A freestanding 0.62-nm-diameter nanowire oriented along the [001] direction of PtSi (Pnma, No. 62) (periodic Pt6Si6 cell of 12 atoms, current parallel to the wire, at 300 K) was studied in r2SCAN (remark: not checked against measurements; partly reconstructed from the ideal cut; gapped, so only thermal carriers conduct and the value is very unsure), where its ballistic conductance equals 0.121 G₀, its ballistic conductance per cross-sectional area equals 0.0308 ×10¹⁵ S/m², its ratio to the bulk's ballistic conductance per area equals 0.0788 and its ratio to the bulk's conductivity (at the same constant relaxation time) equals 0.0146. A freestanding 0.75-nm-diameter nanowire oriented along the [111] direction of RhSi (P213, No. 198) (periodic Rh14Si14 cell of 28 atoms, current parallel to the wire, at 300 K) was studied in r2SCAN (remark: not checked against measurements; partly reconstructed from the ideal cut), where its ballistic conductance (Fermi level shifted by -0.2 eV) equals 1.22 G₀, its ballistic conductance (Fermi level shifted by -0.1 eV) equals 0.803 G₀, its ballistic conductance (Fermi level shifted by +0.1 eV) equals 0.766 G₀ and its ballistic conductance (Fermi level shifted by +0.2 eV) equals 0.409 G₀.